Relaxed structures from a DFT study of an ordered monolayer of the aminosilane C22H49NSi (O-H* + R-SiMe2(NMe2) → O-SiMe2R* + HNMe2, R = octadecyl) on hydroxylated wurtzite ZnO(0001), with 5.6 bridging OH per nm²

They can include metastable forms, forms that only their symmetry keeps from distorting, and reference structures, such as a clean host or a free molecule. Many lattices were held, and may come from another functional. Learned potentials proposed many of the starting structures, and made any amorphous part.

A slab (20 C, 46 H, 18 O, 1 Si and 16 Zn atoms), relaxed in rev-vdW-DF2 with the first 18 atoms held:
101
Lattice="5.587 3.2257 0 0 6.4513 0 0 0 60" pbc="T T F"
H 0.863 1.576 1
H 0.863 4.802 1
O 0.86 1.577 1.964
O 3.672 3.197 1.997
O 0.86 4.803 1.964
O 3.672 6.423 1.997
Zn 1.899 3.19 2.626
Zn 4.475 4.81 2.592
Zn 1.899 6.416 2.626
Zn 4.475 8.036 2.592
O 1.752 3.179 4.559
O 4.606 4.812 4.586
O 1.752 6.405 4.559
O 4.606 8.038 4.586
Zn 3.638 3.2 5.166
Zn 3.638 6.425 5.166
Zn 0.864 1.565 5.272
Zn 0.864 4.791 5.272
O 3.591 3.2 7.151
O 3.578 6.424 7.16
O 0.889 1.571 7.259
O 0.893 4.804 7.258
Zn 4.559 4.813 7.749
Zn 4.561 8.036 7.74
Zn 1.788 3.186 8.006
Zn 1.778 6.413 8.028
O 4.536 4.829 9.698
O 4.55 8.048 9.686
O 1.806 3.181 10.024
O 1.774 6.416 10.096
Zn 3.718 3.205 10.424
Zn 3.711 6.446 10.423
Zn 0.679 1.588 10.681
Zn 0.692 4.794 10.682
O 5.325 6.465 11.801
O 5.15 3.232 11.939
H 5.186 6.568 12.761
H 3.151 5.396 12.911
H 2.226 3.879 13.061
Si 4.654 3.46 13.5
C 3.052 4.468 13.501
H 0.903 1.843 13.833
H 3.536 7.672 13.849
C 4.3 8.276 14.368
C 0.416 1.103 14.499
H 2.741 4.758 14.519
H 5.23 7.687 14.457
H 1.205 6.808 14.726
H 3.931 8.453 15.393
H 1.613 3.179 15.555
H 4.711 5.707 15.582
C 5.567 5.039 15.793
C 1.118 2.649 16.389
H 5.197 4.304 16.534
H 1.89 1.977 16.811
H 2.279 5.058 16.834
H 5.468 7.529 17.035
C 0.717 3.694 17.431
C 1.89 4.614 17.773
H 3.172 7.033 18.092
H 2.724 4.011 18.184
H 0.331 3.208 18.348
H 0.748 6.37 18.319
C 1.561 5.747 18.743
C 2.773 6.627 19.043
H 4.097 2.598 19.33
H 3.584 5.998 19.46
H 1.672 1.957 19.587
H 1.162 5.331 19.688
C 2.482 7.778 20.002
C 3.705 2.195 20.284
H 5.04 4.621 20.574
H 4.516 8.015 20.697
H 2.613 3.981 20.832
H 2.089 7.374 20.955
C 3.423 3.349 21.244
C 4.647 4.217 21.527
H 0.377 3.43 21.823
H 5.457 3.586 21.941
H 3.544 5.994 22.078
H 3.031 2.946 22.198
C 4.359 5.368 22.49
C 5.576 6.243 22.774
H 1.311 5.448 23.097
H 0.805 2.389 23.181
H 4.478 8.022 23.333
H 3.97 4.96 23.443
C 5.287 7.387 23.745
C 0.92 5.027 24.044
H 2.235 7.442 24.333
H 1.731 4.389 24.446
H 5.405 3.57 24.631
H 4.889 6.973 24.691
C 0.639 6.164 25.025
C 1.865 7.037 25.294
H 2.681 6.402 25.685
H 0.789 2.386 25.892
H 0.268 5.743 25.98
C 1.595 1.733 26.265
H 2.491 2.358 26.414
H 1.283 1.352 27.251

A slab (20 C, 46 H, 18 O, 1 Si and 16 Zn atoms), relaxed in rev-vdW-DF2 with the first 18 atoms held:
101
Lattice="5.587 0 0 0 6.4513 0 0 0 60" pbc="T T F"
H 0.863 1.576 1
H 0.863 4.802 1
O 0.86 1.577 1.964
O 3.672 3.197 1.997
O 0.86 4.803 1.964
O 3.672 6.423 1.997
Zn 4.475 1.585 2.592
Zn 1.899 3.19 2.626
Zn 4.475 4.81 2.592
Zn 1.899 6.416 2.626
O 4.606 1.587 4.586
O 1.752 3.179 4.559
O 4.606 4.812 4.586
O 1.752 6.405 4.559
Zn 3.638 3.2 5.166
Zn 3.638 6.425 5.166
Zn 0.864 1.565 5.272
Zn 0.864 4.791 5.272
O 3.603 3.206 7.151
O 3.571 6.427 7.165
O 0.891 1.568 7.252
O 0.89 4.807 7.263
Zn 4.563 1.584 7.742
Zn 4.56 4.824 7.758
Zn 1.793 3.181 7.985
Zn 1.773 6.419 8.042
O 4.557 1.6 9.685
O 4.555 4.862 9.714
O 1.835 3.162 9.997
O 1.75 6.42 10.118
Zn 3.741 3.221 10.396
Zn 3.703 0.012 10.459
Zn 0.734 4.758 10.63
Zn 0.669 1.591 10.727
O 5.395 3.256 11.779
O 4.988 0.156 12.052
H 5.296 3.267 12.749
H 3.104 4.406 12.748
H 1.891 5.722 12.844
H 2.637 2.092 13.001
C 2.779 5.281 13.333
Si 4.152 0.125 13.475
C 3.252 1.739 13.849
H 3.92 2.559 14.156
H 2.453 4.907 14.317
H 0.226 4.192 14.467
H 2.564 1.56 14.694
H 0.634 0.241 14.835
C 5.233 6.218 14.993
C 5.418 4.739 15.347
H 4.434 4.284 15.574
H 1.119 2.461 15.842
H 4.785 0.296 15.858
H 1.767 4.924 16.294
C 0.78 4.476 16.517
C 0.953 2.986 16.801
H 2.51 0.68 16.996
H 0.009 2.571 17.206
H 3.04 3.105 17.343
H 0.415 5.001 17.421
C 2.107 2.667 17.75
C 2.31 1.17 17.97
H 3.839 5.305 18.195
H 1.367 0.721 18.34
H 4.387 1.284 18.565
H 1.941 3.165 18.725
C 3.443 0.845 18.942
C 3.639 5.8 19.166
H 5.169 3.486 19.403
H 2.693 5.359 19.537
H 0.126 5.92 19.775
H 3.249 1.34 19.913
C 4.767 5.477 20.145
C 4.967 3.981 20.372
H 0.925 1.674 20.608
H 4.021 3.538 20.742
H 1.45 4.112 20.986
H 4.565 5.973 21.115
C 0.506 3.662 21.353
C 0.713 2.166 21.577
H 2.289 6.315 21.842
H 5.353 1.717 21.938
H 2.779 2.303 22.205
H 0.3 4.154 22.324
C 1.833 1.852 22.567
C 2.045 0.358 22.802
H 3.606 4.526 23.109
H 1.093 6.356 23.14
H 4.088 0.529 23.487
H 1.618 2.348 23.533
C 3.141 0.064 23.825
C 3.376 5.026 24.07
H 4.963 2.735 24.368
H 2.441 4.559 24.436
H 5.437 5.212 24.692
H 2.889 0.558 24.783
C 4.504 4.75 25.066
C 4.731 3.259 25.311
H 3.83 2.785 25.734
H 5.565 3.08 26.009
H 4.277 5.257 26.022

A slab (20 C, 46 H, 18 O, 1 Si and 16 Zn atoms), relaxed in rev-vdW-DF2 with the first 18 atoms held:
101
Lattice="5.587 3.2257 0 0 6.4513 0 0 0 60" pbc="T T F"
H 0.863 1.576 1
H 0.863 4.802 1
O 0.86 1.577 1.964
O 3.672 3.197 1.997
O 0.86 4.803 1.964
O 3.672 6.423 1.997
Zn 1.899 3.19 2.626
Zn 4.475 4.81 2.592
Zn 1.899 6.416 2.626
Zn 4.475 8.036 2.592
O 1.752 3.179 4.559
O 4.606 4.812 4.586
O 1.752 6.405 4.559
O 4.606 8.038 4.586
Zn 3.638 3.2 5.166
Zn 3.638 6.425 5.166
Zn 0.864 1.565 5.272
Zn 0.864 4.791 5.272
O 3.589 3.195 7.149
O 3.573 6.422 7.162
O 0.887 1.575 7.257
O 0.886 4.806 7.259
Zn 4.556 4.81 7.743
Zn 4.555 8.033 7.749
Zn 1.787 3.19 8.004
Zn 1.771 6.417 8.025
O 4.542 4.819 9.687
O 4.537 8.04 9.697
O 1.807 3.199 10.02
O 1.768 6.425 10.098
Zn 3.718 3.208 10.431
Zn 3.704 6.426 10.423
Zn 0.677 1.599 10.691
Zn 0.688 4.794 10.663
O 5.323 6.434 11.788
O 5.138 3.235 11.953
H 5.195 6.371 12.752
H 2.263 2.734 12.931
H 3.034 7.585 13.091
C 2.985 2.146 13.529
Si 4.664 3.021 13.522
H 3.786 5.31 13.765
H 0.634 4.32 14.113
C 4.424 4.675 14.413
H 2.563 2.054 14.544
H 5.414 5.174 14.473
C 0.394 5.323 14.501
H 1.326 5.916 14.477
H 0.098 5.21 15.558
H 3.399 6.743 15.58
H 2.781 4.193 15.747
C 3.788 4.644 15.814
C 3.664 6.056 16.405
H 4.371 3.995 16.496
H 4.657 6.396 16.762
H 2.211 1.817 16.916
H 1.66 5.809 17.173
C 2.623 6.237 17.511
C 2.418 7.715 17.853
H 0.96 3.578 18.18
H 3.363 8.139 18.247
H 0.335 1.148 18.431
H 2.907 5.668 18.417
C 1.285 1.546 18.839
C 1.127 3.037 19.133
H 5.285 8.621 19.42
H 2.079 3.432 19.537
H 4.626 6.202 19.697
H 1.461 0.997 19.785
C 5.58 6.59 20.102
C 5.439 8.086 20.377
H 3.997 4.005 20.652
H 0.805 5.248 20.786
H 3.347 8.037 20.927
H 0.154 2.828 21.057
C 4.3 8.426 21.336
C 4.158 3.471 21.608
H 2.713 5.839 21.909
H 5.111 3.863 22.012
H 2.069 3.415 22.17
H 4.454 7.893 22.294
C 3.023 3.803 22.576
C 2.88 5.296 22.86
H 1.443 1.208 23.184
H 3.836 5.686 23.261
H 0.794 5.239 23.434
H 3.185 3.263 23.528
C 1.752 5.622 23.837
C 1.615 7.113 24.132
H 0.186 3.011 24.422
H 2.574 7.497 24.531
H 5.121 3.823 24.727
H 1.918 5.074 24.785
C 0.493 0.991 25.117
C 0.355 2.49 25.382
H 1.317 2.877 25.767
H 3.848 5.697 25.991
H 0.674 0.461 26.072
C 4.821 6.063 26.359
H 4.735 7.152 26.505
H 4.996 5.605 27.345

A slab (40 C, 94 H, 45 O, 2 Si and 40 Zn atoms), relaxed in rev-vdW-DF2 with the first 45 atoms held:
221
Lattice="-5.587 9.677 0 -5.587 -6.4513 0 0 0 60" pbc="T T F"
H -4.724 -4.875 1
H -4.724 -1.65 1
H -4.724 1.576 1
H -4.724 4.802 1
H -4.724 8.027 1
O -4.727 -4.874 1.964
O -4.727 -1.648 1.964
O -7.502 -0.029 1.997
O -1.915 -0.028 1.997
O -4.727 1.577 1.964
O -7.502 3.197 1.997
O -1.915 3.197 1.997
O -4.727 4.803 1.964
O -7.502 6.423 1.997
O -4.727 8.029 1.964
Zn -3.689 -3.261 2.626
Zn -6.699 -1.641 2.592
Zn -9.276 -0.035 2.626
Zn -3.689 -0.035 2.626
Zn -6.699 1.585 2.592
Zn -1.112 1.585 2.592
Zn -9.276 3.19 2.626
Zn -3.689 3.19 2.626
Zn -6.699 4.81 2.592
Zn -6.699 8.036 2.592
O -3.836 -3.272 4.559
O -6.568 -1.639 4.586
O -3.836 -0.047 4.559
O -6.568 1.587 4.586
O -0.981 1.587 4.586
O -9.423 3.179 4.559
O -3.836 3.179 4.559
O -6.568 4.812 4.586
O -3.836 6.405 4.559
O -6.568 8.038 4.586
Zn -7.536 -0.026 5.166
Zn -1.949 -0.026 5.166
Zn -7.536 3.2 5.166
Zn -1.949 3.2 5.166
Zn -7.536 6.425 5.166
Zn -4.723 -4.886 5.272
Zn -4.723 -1.661 5.272
Zn -4.723 1.565 5.272
Zn -4.723 4.791 5.272
Zn -4.723 8.016 5.272
O -7.576 3.19 7.145
O -7.609 -0.039 7.161
O -1.992 -0.027 7.16
O -1.998 3.195 7.154
O -7.612 6.422 7.164
O -4.702 -4.873 7.262
O -4.704 -1.651 7.259
O -4.692 1.571 7.25
O -4.7 4.803 7.262
O -4.705 8.005 7.257
Zn -6.61 1.567 7.727
Zn -6.62 4.812 7.739
Zn -6.621 8.029 7.748
Zn -6.62 -1.643 7.758
Zn -1.032 1.591 7.765
Zn -3.826 -3.257 8.037
Zn -3.802 -0.041 8.013
Zn -9.386 3.174 7.968
Zn -3.8 3.186 8.013
Zn -3.814 6.405 8.044
O -6.638 -1.631 9.701
O -6.622 1.555 9.667
O -1.025 1.612 9.723
O -6.645 4.826 9.685
O -6.634 8.028 9.7
O -3.768 -0.049 10.035
O -9.349 3.152 9.979
O -3.782 3.188 10.032
O -3.853 -3.257 10.115
O -3.831 6.407 10.134
Zn -7.468 -0.024 10.442
Zn -1.86 -0.018 10.413
Zn -7.445 3.176 10.377
Zn -7.487 6.426 10.425
Zn -1.869 3.217 10.478
Zn -4.849 -4.937 10.617
Zn -4.934 -1.624 10.738
Zn -4.878 1.568 10.667
Zn -4.926 4.779 10.692
Zn -4.907 8.032 10.693
O -5.839 0.007 11.804
O -0.202 -0.026 11.776
O -5.889 3.186 11.773
O -6.121 6.405 12.005
O -6.158 -3.087 12.081
H -0.306 -0.031 12.745
H -6.051 3.169 12.733
H -8.161 4.205 12.685
H -3.673 -4.057 12.769
H -5.956 -0.011 12.771
H -3.57 2.507 12.876
H -2.411 1.158 13.031
H -2.68 -1.267 13.128
H -8.23 -0.966 13.227
C -8.407 5.116 13.257
Si -6.937 6.294 13.438
C -2.735 2.111 13.482
Si -6.895 -3.104 13.559
C -2.103 -1.729 13.949
C -7.648 -1.432 14.042
H -5.13 3.814 14.12
H -8.756 4.788 14.25
H -5.273 -5.581 14.323
H -1.345 -1.005 14.288
H -6.888 -0.708 14.39
H -3.131 1.881 14.484
H -2.799 -1.881 14.793
H -4.779 -3.137 14.89
H -8.337 -1.583 14.891
H -6.742 3.666 14.859
C -5.904 5.672 14.903
H -4.912 6.16 14.903
C -5.778 -3.595 15.021
C -5.75 4.148 14.972
C -5.645 -5.106 15.253
H -5.064 1.652 15.266
H -1.059 0.912 15.437
H -9.757 2.272 15.462
H -6.416 6.031 15.82
H -6.204 -3.12 15.929
H -4.059 -0.463 16.14
C -5.096 3.588 16.235
C -5.18 2.058 16.291
H -4.035 3.899 16.267
H -9.312 4.627 16.273
C -10.125 2.623 16.448
C -10.302 4.143 16.393
H -8.632 0.29 16.536
H -6.191 1.75 16.617
H -5.529 8.596 16.583
H -3.12 1.771 16.864
H -2.904 -2.634 17.043
H -5.564 4.029 17.135
C -4.146 -0.102 17.184
C -4.122 1.425 17.19
H -5.112 -5.161 17.357
H -8.184 2.605 17.405
H -5.129 -0.463 17.549
C -9.01 0.605 17.529
C -9.173 2.126 17.537
H -7.612 -1.782 17.573
H -4.42 6.583 17.631
H -2.051 -0.352 17.657
C -3.031 -0.709 18.033
C -3.035 -2.236 18.068
H -7.401 4.921 18.051
H -4.239 1.798 18.226
H -4.028 -2.595 18.405
H -7.077 0.508 18.504
H -9.537 2.457 18.53
H -6.686 -3.915 18.59
C -7.963 -1.468 18.577
C -8.082 0.057 18.614
H -6.544 7.212 18.632
H -3.383 4.536 18.695
C -7.539 6.869 18.981
H -3.111 -0.321 19.067
H -6.247 2.845 19.091
C -7.547 5.343 19.064
H -8.548 4.997 19.39
H -6.008 -1.641 19.495
H -5.71 -6.059 19.593
C -6.969 -3.58 19.607
C -7.027 -2.051 19.636
H -8.446 0.374 19.61
H -5.486 5.154 19.696
H -2.397 2.463 19.784
H -2.073 -2.385 19.997
C -6.484 4.789 20.012
H -5.092 0.824 20.133
C -6.462 3.263 20.093
H -4.98 -3.782 20.435
H -7.471 2.893 20.361
C -5.96 -5.705 20.612
C -5.997 -4.176 20.626
H -7.35 -1.714 20.64
H -4.72 7.939 20.593
H -1.385 0.351 20.825
H -4.441 3.142 20.852
H -6.646 5.206 21.025
H -3.961 -1.197 21.14
C -5.358 1.204 21.138
C -5.44 2.73 21.097
H -6.36 0.786 21.358
H -9.538 3.777 21.392
H -6.268 -3.827 21.642
C -10.551 3.384 21.613
H -3.728 5.799 21.618
C -4.92 8.306 21.619
H -5.918 7.91 21.888
H -3.357 1.119 21.955
H -5.685 3.116 22.106
H -8.402 6.408 22.129
C -4.228 -0.851 22.159
C -4.351 0.673 22.159
H -8.457 1.651 22.275
H -5.215 -1.302 22.379
H -5.21 -5.931 22.63
C -9.459 1.286 22.576
H -2.642 3.67 22.639
C -3.856 6.21 22.638
H -2.211 -0.926 22.929
H -4.843 5.847 22.985
C -3.077 -2.904 23.136
C -3.195 -1.38 23.154
H -7.363 -0.453 23.181
H -4.635 1.02 23.171
H -4.032 -3.378 23.417
C -8.347 -0.8 23.548
H -9.634 1.69 23.592
C -2.766 4.125 23.635
H -7.89 6.413 23.833
H -3.719 3.753 24.047
H -3.461 -1.037 24.172
H -7.54 -2.701 24.278
H -8.461 -0.369 24.56

A slab (40 C, 94 H, 45 O, 2 Si and 40 Zn atoms), relaxed in rev-vdW-DF2 with the first 45 atoms held:
221
Lattice="-5.587 12.9026 0 -5.587 -3.2257 0 0 0 60" pbc="T T F"
H -4.724 -1.65 1
H -4.724 1.576 1
H -4.724 4.802 1
H -10.311 8.027 1
H -4.724 8.027 1
O -4.727 -1.648 1.964
O -1.915 -0.029 1.997
O -4.727 1.577 1.964
O -7.502 3.197 1.997
O -1.915 3.197 1.997
O -4.727 4.803 1.964
O -7.502 6.423 1.997
O -10.314 8.029 1.964
O -4.727 8.029 1.964
O -7.502 9.649 1.997
Zn -3.688 -0.035 2.626
Zn -6.699 1.585 2.592
Zn -1.112 1.585 2.592
Zn -3.688 3.19 2.626
Zn -6.699 4.81 2.592
Zn -9.275 6.416 2.626
Zn -3.688 6.416 2.626
Zn -6.699 8.036 2.592
Zn -9.275 9.642 2.626
Zn -6.699 11.262 2.592
O -3.836 -0.047 4.559
O -6.568 1.587 4.586
O -0.981 1.587 4.586
O -3.836 3.179 4.559
O -6.568 4.812 4.586
O -9.422 6.405 4.559
O -3.836 6.405 4.559
O -6.568 8.038 4.586
O -9.422 9.63 4.559
O -6.568 11.264 4.586
Zn -1.949 -0.026 5.166
Zn -7.536 3.2 5.166
Zn -1.949 3.2 5.166
Zn -7.536 6.425 5.166
Zn -7.536 9.651 5.166
Zn -4.723 -1.661 5.272
Zn -4.723 1.565 5.272
Zn -4.723 4.791 5.272
Zn -10.31 8.016 5.272
Zn -4.723 8.016 5.272
O -2.006 -0.037 7.148
O -7.581 3.195 7.152
O -2.016 3.191 7.154
O -7.598 6.422 7.167
O -7.589 9.644 7.155
O -4.7 -1.651 7.252
O -4.702 1.577 7.259
O -4.7 4.8 7.257
O -10.281 8.026 7.258
O -4.706 8.035 7.263
Zn -6.621 1.572 7.743
Zn -1.032 1.577 7.734
Zn -6.616 4.811 7.747
Zn -6.613 11.259 7.743
Zn -6.625 8.036 7.763
Zn -3.806 -0.04 8.01
Zn -3.814 3.187 8.023
Zn -9.402 6.42 8.033
Zn -3.801 6.417 7.992
Zn -9.392 9.643 8.02
O -6.643 1.556 9.69
O -1.051 1.577 9.673
O -6.631 4.813 9.698
O -6.641 8.039 9.72
O -6.624 11.266 9.684
O -3.792 -0.026 10.042
O -3.777 6.418 10.013
O -9.379 9.646 10.045
O -3.821 3.196 10.081
O -9.405 6.418 10.108
Zn -1.876 -0.03 10.425
Zn -7.449 3.186 10.405
Zn -1.888 3.169 10.425
Zn -7.469 6.418 10.439
Zn -7.463 9.67 10.439
Zn -4.888 8.011 10.647
Zn -4.903 -1.644 10.68
Zn -4.916 1.568 10.678
Zn -4.894 4.818 10.675
Zn -4.923 11.274 10.725
O -5.894 -0.077 11.816
O -0.304 -0.01 11.816
O -5.84 6.412 11.805
O -6 3.132 11.92
O -6.042 9.753 11.962
H -6.012 -0.172 12.779
H -0.455 -0.056 12.778
H -2.545 4.243 12.824
H -5.96 6.342 12.771
H -3.359 5.825 12.968
H -8.042 7.645 13.005
H -8.937 9.185 13.113
C -2.589 5.172 13.419
Si -6.509 2.847 13.467
Si -6.497 9.559 13.538
C -8.125 8.591 13.572
H -4.531 1.389 13.675
H -4.679 7.92 13.802
H -7.532 5.104 13.883
H -1.972 -1.085 13.962
C -5.223 1.82 14.425
C -6.783 4.468 14.385
H -2.942 4.896 14.427
C -6.785 11.194 14.441
H -5.833 5.026 14.467
C -5.153 8.639 14.5
H -5.845 11.772 14.51
H -8.442 8.334 14.597
H -4.285 -0.769 14.765
H -6.604 0.153 14.782
H -4.352 9.36 14.762
H -4.603 2.497 15.044
C -5.78 0.683 15.304
H -7.147 4.283 15.41
H -4.007 6.497 15.468
H -6.476 7.235 15.503
H -7.117 11.001 15.476
C -4.724 -0.353 15.695
C -5.612 7.879 15.756
H -9.462 9.92 15.808
H -0.551 1.269 16.055
H -3.888 0.148 16.221
H -6.248 1.105 16.215
C -4.502 6.99 16.325
H -3.555 4.486 16.466
H -5.981 8.584 16.527
C -5.256 -1.505 16.551
H -3.72 7.616 16.795
C -9.787 10.317 16.788
H -5.874 5.423 16.894
H -8.858 7.683 16.893
H -8.887 10.781 17.238
H -5.552 11.906 17.234
H -2.963 2.22 17.295
C -4.958 5.896 17.292
H -5.62 -1.114 17.521
C -3.888 4.817 17.47
C -10.242 9.158 17.674
H -5.249 3.165 17.762
C -9.148 8.108 17.875
H -2.991 5.251 17.954
H -8.04 5.588 18.103
H -2.277 -0.108 18.201
C -4.345 3.586 18.247
C -3.263 2.51 18.322
H -5.242 6.323 18.272
H -8.237 8.604 18.267
H -4.821 9.649 18.391
H -4.584 0.819 18.616
H -10.561 9.548 18.661
H -2.355 2.937 18.792
C -9.541 6.97 18.814
C -3.692 1.268 19.097
H -7.354 3.443 19.147
C -8.399 5.989 19.071
C -2.591 0.217 19.213
H -7.152 10.502 19.236
H -4.656 3.873 19.27
H -7.538 6.533 19.505
H -3.883 -1.482 19.572
H -4.099 7.556 19.574
H -1.694 0.68 19.671
H -9.891 7.387 19.779
C -3.005 -0.996 20.041
C -8.786 4.827 19.982
H -6.721 1.186 20.079
H -4.018 1.565 20.113
C -7.678 3.789 20.148
C -7.475 10.884 20.224
H -6.397 8.311 20.407
H -3.425 5.361 20.543
H -6.786 4.263 20.601
H -8.738 9.185 20.674
H -6.588 11.387 20.654
H -6.021 -1.072 21.022
H -3.349 -0.654 21.036
C -8.1 2.583 20.985
H -9.084 5.215 20.975
C -7.017 1.512 21.095
C -7.875 9.716 21.121
C -6.745 8.724 21.375
H -6.106 1.955 21.542
H -2.75 3.061 21.454
H -5.748 6.157 21.472
H -5.875 9.259 21.803
C -1.852 3.519 21.914
H -8.053 7.085 21.906
H -10.906 9.574 21.928
C -6.336 -0.754 22.035
H -2.806 6.145 21.998
H -8.238 10.11 22.09
C -7.144 7.577 22.303
H -2.041 0.77 22.391
H -5.083 3.948 22.422
H -5.442 -0.288 22.495
C -6.038 6.536 22.472
C -1.148 1.24 22.848
C -5.612 -3.017 22.948
H -2.162 3.844 22.926
H -5.132 7.024 22.88
H -7.354 4.894 22.976
H -7.427 7.987 23.292
H -4.718 -2.533 23.383
C -5.33 4.291 23.445
C -6.424 5.356 23.362
H -6.872 11.379 23.367
H -4.404 4.751 23.837
H -5.159 11.147 23.794
C -5.98 11.882 23.777
H -1.454 1.554 23.865
H -6.635 2.613 23.936
H -4.92 2.326 24.319
C -5.714 3.091 24.309
H -6.664 5.721 24.379
H -6.204 12.159 24.819
H -5.899 3.396 25.352

A slab (40 C, 94 H, 45 O, 2 Si and 40 Zn atoms), relaxed in rev-vdW-DF2 with the first 45 atoms held:
221
Lattice="5.587 0 0 0 16.1283 0 0 0 60" pbc="T T F"
H 0.863 1.576 1
H 0.863 4.802 1
H 0.863 8.027 1
H 0.863 11.253 1
H 0.863 14.479 1
O 0.86 1.577 1.964
O 3.672 3.197 1.997
O 0.86 4.803 1.964
O 3.672 6.423 1.997
O 0.86 8.029 1.964
O 3.672 9.649 1.997
O 0.86 11.254 1.964
O 3.672 12.874 1.997
O 0.86 14.48 1.964
O 3.672 16.1 1.997
Zn 4.475 1.585 2.592
Zn 1.899 3.19 2.626
Zn 4.475 4.81 2.592
Zn 1.899 6.416 2.626
Zn 4.475 8.036 2.592
Zn 1.899 9.642 2.626
Zn 4.475 11.262 2.592
Zn 1.899 12.867 2.626
Zn 4.475 14.487 2.592
Zn 1.899 16.093 2.626
O 4.606 1.587 4.586
O 1.752 3.179 4.559
O 4.606 4.812 4.586
O 1.752 6.405 4.559
O 4.606 8.038 4.586
O 1.752 9.63 4.559
O 4.606 11.264 4.586
O 1.752 12.856 4.559
O 4.606 14.489 4.586
O 1.752 16.082 4.559
Zn 3.638 3.2 5.166
Zn 3.638 6.425 5.166
Zn 3.638 9.651 5.166
Zn 3.638 12.877 5.166
Zn 3.638 16.102 5.166
Zn 0.864 1.565 5.272
Zn 0.864 4.791 5.272
Zn 0.864 8.016 5.272
Zn 0.864 11.242 5.272
Zn 0.864 14.467 5.272
O 3.592 3.2 7.151
O 0.899 4.801 7.248
O 3.607 6.425 7.152
O 3.577 9.653 7.165
O 3.591 12.886 7.152
O 3.554 16.108 7.161
O 0.882 1.578 7.26
O 0.895 8.029 7.259
O 0.885 11.243 7.252
O 0.876 14.488 7.265
Zn 4.572 4.805 7.746
Zn 4.565 8.044 7.747
Zn 4.557 11.268 7.746
Zn 4.552 1.581 7.753
Zn 4.544 14.51 7.758
Zn 1.791 3.189 8.009
Zn 1.8 6.409 7.992
Zn 1.774 9.641 8.033
Zn 1.78 12.861 7.986
Zn 1.76 16.101 8.045
O 4.528 1.585 9.694
O 4.592 4.815 9.691
O 4.567 8.071 9.701
O 4.539 11.294 9.694
O 4.514 14.557 9.709
O 1.826 3.198 10.033
O 1.855 6.41 10.013
O 1.799 12.845 10.001
O 1.765 9.639 10.096
O 1.708 16.108 10.128
Zn 3.737 3.217 10.43
Zn 3.765 6.43 10.41
Zn 3.712 9.673 10.414
Zn 3.71 12.916 10.395
Zn 3.663 0.017 10.501
Zn 0.689 14.441 10.628
Zn 0.653 1.624 10.702
Zn 0.744 4.812 10.686
Zn 0.728 8.001 10.65
Zn 0.663 11.267 10.722
O 5.345 3.21 11.812
O 5.386 6.455 11.783
O 5.331 12.965 11.799
O 5.101 9.785 11.982
O 4.875 0.125 12.117
H 2.922 11.816 12.536
H 5.231 6.5 12.744
H 5.201 3.113 12.771
H 1.898 10.375 12.822
H 5.254 13.072 12.766
H 2.904 14.052 12.839
H 1.795 15.462 12.788
H 3.261 7.746 13.127
C 2.742 10.968 13.217
H 2.766 2.156 13.288
Si 4.308 9.93 13.424
C 2.609 14.98 13.359
Si 4.079 0.021 13.555
C 3.763 8.213 14.001
C 3.351 1.688 14.1
H 1.435 6.808 14.247
H 4.66 7.599 14.206
H 2.417 11.401 14.178
H 2.184 14.692 14.333
H 4.128 2.405 14.422
H 0.055 11.75 14.553
H 0.14 14.641 14.677
C 5.294 10.734 14.803
H 2.67 1.558 14.96
C 5.166 15.542 14.987
H 0.584 10.14 15.094
H 0.349 0.189 15.168
H 2.654 5.987 15.222
C 1.98 6.865 15.212
C 2.815 8.146 15.208
H 2.129 9.013 15.208
H 5.166 5.487 15.301
H 3.52 13.438 15.416
H 4.636 10.82 15.685
H 3.394 8.226 16.149
H 0.789 4.603 16.237
H 3.323 4.063 16.328
C 0.125 5.489 16.267
C 4.39 15.226 16.286
C 0.978 6.754 16.36
H 0.322 7.647 16.369
C 3.963 13.758 16.378
H 3.491 15.87 16.375
H 1.905 11.88 16.499
H 4.867 13.133 16.513
H 5.01 15.464 17.17
H 4.54 3.177 17.251
C 3.869 4.058 17.292
H 1.518 6.766 17.327
H 1.474 2.618 17.368
C 4.708 5.329 17.407
H 4.04 6.212 17.44
H 2.127 14.195 17.432
H 0.189 10.35 17.536
H 3.216 11.315 17.547
C 2.394 12.055 17.477
C 2.968 13.473 17.502
H 2.699 1.729 18.281
C 2.031 2.611 18.327
H 5.209 1.214 18.429
C 2.872 3.882 18.436
H 5.251 5.325 18.373
H 2.203 4.763 18.481
H 3.914 8.94 18.521
C 0.688 10.446 18.518
H 3.448 13.661 18.481
H 1.442 9.635 18.553
C 1.385 11.804 18.597
H 0.615 12.602 18.572
H 0.847 0.298 19.314
C 0.189 1.188 19.38
H 3.421 3.873 19.399
C 1.047 2.447 19.484
H 0.389 3.336 19.537
H 2.07 7.474 19.536
H 5.138 8.081 19.465
C 4.445 8.945 19.494
H 3.392 15.91 19.459
C 5.244 10.239 19.627
H 4.543 11.098 19.634
H 1.89 11.904 19.577
H 4.615 14.996 20.346
H 1.609 2.43 20.438
H 1.589 14.428 20.439
C 3.948 15.878 20.416
C 4.798 1.013 20.542
H 3.301 6.598 20.453
C 2.616 7.467 20.5
H 4.136 1.898 20.601
H 0.255 5.993 20.551
C 3.435 8.751 20.625
H 0.165 10.259 20.611
H 2.75 9.622 20.656
H 2.816 13.524 21.331
H 5.377 12.92 21.367
C 2.132 14.392 21.404
H 5.359 0.99 21.497
H 4.041 4.5 21.545
H 1.492 5.115 21.457
C 0.804 5.981 21.514
H 2.277 0.413 21.625
C 1.619 7.267 21.642
H 3.969 8.752 21.595
C 2.956 15.669 21.561
H 0.934 8.136 21.687
H 1.013 12.01 22.257
C 0.318 12.868 22.338
H 5.28 3.615 22.442
H 2.263 2.975 22.501
C 4.588 4.477 22.509
C 1.13 14.149 22.532
H 3.503 15.641 22.525
H 2.165 7.261 22.606
H 0.441 15.013 22.607
C 5.397 5.765 22.655
H 4.708 6.629 22.711
H 4.313 11.692 23.271
H 3.497 2.092 23.402
C 2.794 2.943 23.471
C 4.898 12.608 23.457
H 1.667 14.102 23.5
C 3.591 4.237 23.643
H 0.356 5.749 23.618
H 4.187 13.445 23.553
H 2.892 5.093 23.708
H 1.221 1.76 24.428
H 5.405 12.492 24.428
C 1.789 2.691 24.594
H 4.131 4.209 24.609
H 1.063 3.517 24.669
H 2.296 2.605 25.569
